{"formula": "Mn1 Se4 Sn1", "sg": "P2/m", "case": "moments alternating up-down-up-down", "xc": "HISS", "maximum local spin moment [μ_B]": 3.856}